Calculated properties

Task: estimate the r2SCAN+rVV10 result for the etch step (*O)2(*S)SiF + HF(g) + NH3(g) → (*O)(*S)SiF2 + *OH + NH3(g) (HF breaking the Si-O back bond, with NH3 as the proton's relay; S in place of one of the site's O neighbours) on α-cristobalite SiO₂(101) with 4.9 single Si-OH groups per nm² (A = 1.63 nm² per surface cell) (remark: this method missed its lab check on barriers; a higher saddle may lie on the way; the saddle covers only a later part of the step).
Answer: activation barrier (from the adsorbed state) 1.19 eV and transition-state energy (relative to the separated reactants) -0.56 eV